First-principles data

As measured, NiSi (Pnma) has a work function of 4.82 eV. At the DFT-LDA level, the (001) surface of B20 NiSi (space group P213) (6.7 Å film) shows a work function of 4.7 eV.
According to PET-OMat-S (machine-learned potential), a neutral lanthanum-site vacancy in LaPd5 (space group P6/mmm) (36-atom cell, Pd-rich) has a defect formation energy of 2.1 eV.
According to DFT-LDA, SnGe7Si4 (space group P3m1) has an energy of formation of 0.1 eV/atom.
At the DFT (PBE) level, a neutral gallium-site vacancy in InGaAl2O6 (space group R3) (40-atom cell) shows a mean outward shift of the defect site's first shell of neighbours of 0.180 Å and a largest shift of a host atom of 0.270 Å.
According to DFT (PBEsol), a sheet of ZrSSe (remark: doubtful) has an electron affinity of 5.2 eV.
According to r2SCAN meta-GGA, Sn4S5TeSe2 (space group Cm) has a density of states within about 0.4 eV of the Fermi level of 0.079 states/eV per atom.
At the SevenNet-0 (machine-learned potential) level, Ni12AlGeSi2 (space group I4/mmm) shows a transverse speed of sound in a polycrystal of 2.543 km/s and an elastic Debye temperature of 383.8 K.
At the DFT (PBE) level, Li2BiSbO6 (space group Amm2) shows a volume of 16 Å³/atom.
According to r²SCAN+SOC, a zinc-on-aluminum substitution in W2AlGaB2 (space group C2) (1 in 5) (remark: doubtful: it includes the strain energy of another functional's geometry) has a substitution energy of 0.4 eV.
According to PBE+D3(BJ), a neutral selenium antisite on the indium site (site 5 of 5) in In5Ga3Se5S3 (space group P1) (32-atom cell, from the pure elements) has a defect formation energy of 2.1 eV.
According to DFT (PBEsol), a neutral selenium self-interstitial in Cd2Zn2S3Se (space group Pm) (32-atom cell, from the pure elements) has a defect formation energy of 1.6 eV.
At the DFT (PBE) level, a neutral hafnium-site vacancy in ordered Hf0.5Zr0.5O2 (space group P-4m2) (24-atom cell) shows a net spin moment of the cell of 4 μB and a largest spin moment on one atom of 0.648 μB.
At the DFT (PBE) level, AlGa3P3As (space group Amm2) shows an energy of formation of -0.4 eV/atom.
According to PET-OMat-S (machine-learned potential), Pd2Cu3 (space group R-3m) has a shear modulus (Hill average) of 54.62 GPa, a Young's modulus (Hill average) of 146.1 GPa, an elastic constant C11 of 239.3 GPa, an elastic constant C12 of 104.7 GPa, an elastic constant C13 of 104.4 GPa and an elastic constant C33 of 243.4 GPa.
At the r²SCAN+D4 level, a neutral antimony-site vacancy in Ga2AlAs2Sb (space group Imm2) (30-atom cell, from the pure elements) (remark: doubtful: it includes the strain energy of another functional's geometry) shows a defect formation energy of 2.8 eV.
According to PET-OMat-S (machine-learned potential), the (100) surface of RuNi7Si4 (space group C2/m) (15.2 Å film) has a surface energy of 1.8 J/m2.
According to CHGNet 0.3.0 (machine-learned potential), HfTi3O8 (space group Immm) (remark: doubtful: the cell and its end members may not have kept one structure) has an energy of mixing from TiO2 and HfO2 in the P42/mnm structure of 9.968 meV/atom.
According to r2SCAN meta-GGA, the (111) surface of TaRu3 (space group Pm-3m) (8.9 Å film) has a density of states within about 0.2 eV of the Fermi level of 0.976 states/eV per atom.
According to DFT (PBE), a neutral silicon-site vacancy (next to 2 Ge, 2 Mo, 3 Si and 3 W) in WMoGeSi3 (space group P2_1/m) (24-atom cell) has a density of states within about 0.4 eV of the Fermi level of 0.383 states/eV per atom.
According to DFT (PBEsol), a neutral cobalt-site vacancy (site 1 of 2) in TiNb3Co8 (space group P-4m2) (24-atom cell, from the pure elements) has a defect formation energy of 2.1 eV.
According to DFT (PBEsol), the (010) surface of TlVO3 (space group Pbcm) (5.5 Å film) has an ionization energy of 7.1 eV.
At the PET-OMat-S (machine-learned potential) level, the (11-20) surface of ordered Cd0.5Zn0.5Se (space group P3m1) (8.3 Å film) shows a surface energy of 0.2 J/m2.
According to DFT (PBEsol), Fe3Co3Si2 (space group R3m) has a density of states within about 0.4 eV of the Fermi level of 0.608 states/eV per atom, a spin polarisation near the Fermi level of -20.08 % and a largest spin moment on one atom of 2.690 μB.
According to DFT (PBEsol), the (11-20) surface of hcp Y (9.0 Å film) has a surface energy of 1.1 J/m2.
According to revPBE, a neutral P vacancy (next to 1 Al and 3 Ga) in InGaAlP3 (space group P3m1) (24-atom cell, from the pure elements) (remark: doubtful: it includes the strain energy of another functional's geometry) has a defect formation energy of 2.9 eV.
According to rVV10, ZrMo3Te8 (space group Pm) has a density of states within about 0.4 eV of the Fermi level of 0.546 states/eV per atom.
At the DFT (PBEsol) level, the (10-10) surface of K2GeF6 (space group P-3m1) (14.6 Å film) shows a mean distance to the nearest neighbour of 2.029 Å, a distance between the film's outermost nuclei of 12.79 Å and a shortest distance between two atoms of 1.800 Å.
At the PET-OMat-S+D3(BJ) (machine-learned potential) level, a sheet of Sn2Pt2S7Se (space group Cm) (2 layers) shows a cleavage energy of 0.4 J/m2.
According to rev-vdW-DF2, a sheet of ScSbSe2Te (space group R3m) (1 layer) has a calculated smallest direct gap of 1.347 eV.
At the LAK level, thortveitite (Sc2Si2O7) (remark: doubtful: it includes the strain energy of another functional's geometry) shows an energy of formation of -3.5 eV/atom.
According to r2SCAN meta-GGA, the (001) surface of Ta2NbSi6 (space group C222) (19.8 Å film) has a density of states within about 0.2 eV of the Fermi level of 0.545 states/eV per atom.
According to PBE+D3(BJ), an antimony-on-sulfur substitution (site 4 of 5) in ordered BaSe0.75S1.25 (space group P1) (1 in 15) (remark: doubtful) has a calculated widest gap near the Fermi level of 0.380 eV.